Computed values

hexagonal VTiC2 in P-6m2, No. 187 by PBE => DOS within ~0.2 eV of E_F 0.368 states/eV per atom, mean Fermi velocity ⟨v_F⟩ 4.165 10⁵ m/s
hexagonal LuRu3B2 in P6/mmm, No. 191, ε_biax = +1.5% in the (0001) plane by rSCAN => DOS within ~0.2 eV of E_F 0.621 states/eV per atom
orthorhombic Ti3Ni3Ga2B in Amm2, No. 38 by PBEsol => DOS within ~0.2 eV of E_F 0.741 states/eV per atom
orthorhombic Fe7Co in Immm, No. 71, ε_biax = +1% in the (001) plane by PBEsol => DOS within ~0.2 eV of E_F 0.832 states/eV per atom, spin polarization around the Fermi energy 33.70 %, largest on-site spin moment 2.503 μB, strain energy 2.619 meV/atom, average in-plane stress (tensile positive) 3.744 GPa
B2 cobalt aluminide, under 15 GPa by AM05 => DOS within ~0.2 eV of E_F 0.385 states/eV per atom, mean Fermi velocity ⟨v_F⟩ 3.405 10⁵ m/s
trigonal Au2CoAl in P3m1, No. 156, under 2.5 GPa by SCAN => DOS within ~0.2 eV of E_F 0.452 states/eV per atom, mean Fermi velocity ⟨v_F⟩ 4.780 10⁵ m/s, spin polarization around the Fermi energy -26.64 %, largest on-site spin moment 1.550 μB
tetragonal RuCo2Pt3Ni2 in P4mm, No. 99 by RPBE => DOS within ~0.2 eV of E_F 1.316 states/eV per atom, spin polarization around the Fermi energy -39.32 %, largest on-site spin moment 1.946 μB
tetragonal Ag2InSb in P4/mmm, No. 123 by PBE => DOS within ~0.2 eV of E_F 0.385 states/eV per atom, mean Fermi velocity ⟨v_F⟩ 9.235 10⁵ m/s